Q: What does r2SCAN meta-GGA give for Zr₂Co₂Ga (P4/mbm, #127)?
A: The V/N is 16.3 Å³/atom.